Computed values

Compound; Symmetry; Case; Functional; Remark; Result; measured
Sn3Zr2S5Se5; P3m1; -; DFT-LDA; -; hole conductivity effective mass (directional harmonic mean) 0.670 m_0; -
Zr3HfO8; P4/mmm; at 3 GPa; DFT-LDA; doubtful; hole conductivity effective mass (directional harmonic mean) 0.706 m_0; -
ScAlO3; P3m1; P = 4.5 GPa; GGA-PBEsol; -; hole conductivity effective mass (directional harmonic mean) 1.384 m_0; -
Sr3SiSe; P3m1; P = 2 GPa; GGA-PBE; doubtful; hole conductivity effective mass (directional harmonic mean) 0.424 m_0; -
GaTlO2; P4mm; -; rev-vdW-DF2; doubtful; hole conductivity effective mass (directional harmonic mean) 1.184 m_0; -
CsRbClI; P4mm; -2.4% biaxial strain in the (001) plane; DFT-LDA; doubtful; hole conductivity effective mass (directional harmonic mean) 1.103 m_0; -
In8Se7S; P3m1; -; PBE+D3(BJ); -; hole conductivity effective mass (directional harmonic mean) 0.112 m_0; -
MgNiF4; Cmmm; -; PBE+U; -; "hole conductivity effective mass (directional harmonic mean) 4.787 m_0; shear modulus (VRH average) 39.59 GPa; isotropic Young's modulus in the Voigt–Reuss–Hill (VRH) scheme 104.6 GPa; maximum atom-resolved spin moment 1.816 Bohr magnetons; Poisson's ratio (Voigt–Reuss–Hill average) 0.321; speed of sound (longitudinal, polycrystalline) 6.313 km s⁻¹"; -
TiO2; P3221; -0.8% uniaxial strain along [1-100]; GLLB-SC; doubtful; hole conductivity effective mass (directional harmonic mean) 2.169 m_0; unstrained TiO2 (anatase, I41/amd): hole mass 0.8 m_e
In7P6As; R3m; -; PBE+D3(BJ); -; hole conductivity effective mass (directional harmonic mean) 0.115 m_0; -
YLuSi2O7; C2/m; -; BLYP; doubtful; hole conductivity effective mass (directional harmonic mean) 2.777 m_0; -
ZnLiPO4; I-4; under uniaxial strain of +2% in the [001] direction, other dimensions fixed; GGA-PBEsol; -; "hole conductivity effective mass (directional harmonic mean) 2.797 m_0; strain energy per atom 1.061 meV per atom; σ (uniaxial, tension positive) 1.870 GPa"; -
MgZn2Te3; P63mc; -; r2SCAN meta-GGA; -; hole conductivity effective mass (directional harmonic mean) 0.318 m_0; -
Mo2W2S3Se5; Cm; -; optB88-vdW; -; hole conductivity effective mass (directional harmonic mean) 0.841 m_0; -
Y2InGaO6; P-6m2; -1% uniaxial strain along [1-100]; GGA-PBEsol; -; "hole conductivity effective mass (directional harmonic mean) 1.172 m_0; strain energy per atom 0.689 meV per atom; σ (uniaxial, tension positive) -1.548 GPa"; -
ZnSrAsI; Pmm2; -; GGA-PBE; doubtful; hole conductivity effective mass (directional harmonic mean) 2.286 m_0; -
baddeleyite-type HfO2; -; (001) plane strained biaxially by +2%, remaining dimensions unchanged; GGA-PBE; -; "hole conductivity effective mass (directional harmonic mean) 2.323 m_0; mean in-plane stress σ_∥ (positive = tensile) 9.457 GPa"; -
SnMgSiGeN4; Cm; -1% biaxial strain in the (001) plane; DFT-LDA; doubtful; hole conductivity effective mass (directional harmonic mean) 0.620 m_0; -
W2S3Te; Pmn21; -; rev-vdW-DF2; -; hole conductivity effective mass (directional harmonic mean) 1.480 m_0; -
Ta2InLuO8; P2; (001) plane strained biaxially by +3%, remaining dimensions unchanged; r2SCAN meta-GGA; doubtful; "hole conductivity effective mass (directional harmonic mean) 1.872 m_0; strain energy per atom 25.61 meV per atom"; -
Sc2GaAlO6; P-6m2; -3% biaxial strain in the (0001) plane; r2SCAN meta-GGA; -; hole conductivity effective mass (directional harmonic mean) 1.285 m_0; -
ScInN2; P4/mmm; -; GGA-PBEsol; doubtful; hole conductivity effective mass (directional harmonic mean) 0.524 m_0; -
NbTaLu2O8; P2; [100] axis strained uniaxially by -2.25%; GGA-PBE; -; "hole conductivity effective mass (directional harmonic mean) 1.743 m_0; strain energy per atom 1.929 meV per atom; σ (uniaxial, tension positive) -2.067 GPa"; -
NbHfCaRbO6; F-43m; at the lattice parameters of KCaHfNbO6; DFT-LDA; doubtful; hole conductivity effective mass (directional harmonic mean) 1.305 m_0; -
Zn2HgS3; P3m1; (0001) plane strained biaxially by +1%, remaining dimensions unchanged; r2SCAN meta-GGA; -; "hole conductivity effective mass (directional harmonic mean) 0.439 m_0; strain energy per atom 1.869 meV per atom; mean in-plane stress σ_∥ (positive = tensile) 1.465 GPa"; -
Sn2ZnMgO6; R3; -; r2SCAN meta-GGA; -; hole conductivity effective mass (directional harmonic mean) 2.133 m_0; -
ZrGeO4; P-4m2; -; GGA-PBE; doubtful; hole conductivity effective mass (directional harmonic mean) 1.633 m_0; -
Al2AsSb; P3m1; -; GGA-PBE; -; hole conductivity effective mass (directional harmonic mean) 0.234 m_0; -
LaYNb2O8; C2; -; GGA-PBE; doubtful; hole conductivity effective mass (directional harmonic mean) 1.774 m_0; -
TiZrSrBaO6; Pmm2; +4.5% (001) biaxial strain; r2SCAN meta-GGA; -; "hole conductivity effective mass (directional harmonic mean) 1.493 m_0; strain energy per atom 50.84 meV per atom; mean in-plane stress σ_∥ (positive = tensile) 12.27 GPa"; -
Ba3B2As4; P212121; at 4 GPa; GGA-PBEsol; -; hole conductivity effective mass (directional harmonic mean) 1.683 m_0; -
ThTi2O6; C2/m; -; DFT-LDA; -; hole conductivity effective mass (directional harmonic mean) 1.264 m_0; -